Computed values

Crystal  Space group  Case  experiment  Functional  Result
Zr2S  P-3m1, no. 164  -  -  PET-OMAD-S (machine-learned potential)  G_H 51.61 GPa; aggregate Young's modulus Y (VRH) 134.8 GPa; elastic modulus C11 188.2 GPa; elastic modulus C12 59.40 GPa; elastic modulus C13 89.15 GPa; elastic modulus C33 199.6 GPa
Sc2S3  C2/c, no. 15  -  -  PBEsol  G_H 42.49 GPa; aggregate Young's modulus Y (VRH) 104.7 GPa; Poisson's ratio from the Hill-averaged bulk and shear moduli 0.232; longitudinal wave velocity of the polycrystalline aggregate 6.355 km/s; transverse sound velocity v_t of the polycrystalline aggregate 3.754 km/s
CdHg3STe3  R3m, no. 160  -  -  LDA  G_H 13.17 GPa; aggregate Young's modulus Y (VRH) 36.27 GPa; elastic modulus C11 68.95 GPa; elastic modulus C12 40.12 GPa; elastic modulus C13 36.55 GPa; elastic modulus C33 78.84 GPa
NaTlTeSe4  Cm, no. 8  -  -  MACE-MPA-0 (machine-learned potential)  G_H 6.62 GPa; aggregate Young's modulus Y (VRH) 17.60 GPa; Poisson's ratio from the Hill-averaged bulk and shear moduli 0.329; longitudinal wave velocity of the polycrystalline aggregate 2.229 km/s; transverse sound velocity v_t of the polycrystalline aggregate 1.127 km/s; elastic Debye temperature θ_D 120.4 K
alpha-quartz SiO2  -  external pressure of 3 GPa  SiO2 (alpha quartz, P3121) at ambient pressure: C13 = 11.91 GPa (single crystal); SiO2 (quartz, P3121) at ambient pressure: shear modulus = 45 GPa (isotropic polycrystalline average), Young's modulus = 75.8 GPa (single crystal, whisker, 2-10 micron); SiO2 (α-quartz, P3121) at ambient pressure: C11 = 86.8 GPa (single crystal, 293 K, ultrasonic), C12 = 7.09 GPa (single crystal, 293 K, ultrasonic)  PBEsol  G_H 39.17 GPa; aggregate Young's modulus Y (VRH) 91.81 GPa; elastic modulus C11 82.60 GPa; elastic modulus C12 24.31 GPa; elastic modulus C13 22.42 GPa
Hf3ZrO8  P1, no. 1  -  -  PBEsol  G_H 98.16 GPa; aggregate Young's modulus Y (VRH) 251.8 GPa; highest zone-center phonon frequency of the computed cell 751.1 cm⁻¹; ΔE_mix vs. P21/c HfO2 and P21/c ZrO2 0.315 meV/atom; Poisson's ratio from the Hill-averaged bulk and shear moduli 0.282; longitudinal wave velocity of the polycrystalline aggregate 5.964 km/s
Zn2LaSi2  P4/mmm, no. 123  -  -  PET-OMAD-S (machine-learned potential)  G_H 38.05 GPa; aggregate Young's modulus Y (VRH) 99.01 GPa; elastic modulus C11 131.2 GPa; elastic modulus C12 63.66 GPa; elastic modulus C13 52.49 GPa; elastic modulus C33 146.8 GPa
TiAu4Al3  P4/mmm  -  -  PET-OMat-S (machine-learned potential)  G_H 23.26 GPa; aggregate Young's modulus Y (VRH) 65.61 GPa; elastic modulus C11 160.6 GPa; elastic modulus C12 90.27 GPa; elastic modulus C13 115.2 GPa; elastic modulus C33 138.7 GPa